Within r2SCAN+rVV10, a gain peak (mostly the symmetric stretch of H bonded to B and Ge) in the infrared difference spectrum (after less before, reacting groups only, field normal to the surface, 20 cm-1 line width) of the step B2H6(g) → BH3* + BH3(g) (at the two atoms of one dimer (bare Ge and bare Ge)) on otherwise H-covered Si(001)-2×1, with its top layer of Ge (cell covering 2.4 square nanometres) (remark: not checked against measurements; this method's intensities are noisy on Si and Ge, and weak ones by twofold or more; the product may have lower forms) is found to have an IR intensity increase ΔI per cell, as one line of the same peak height of 8.3 km/mol.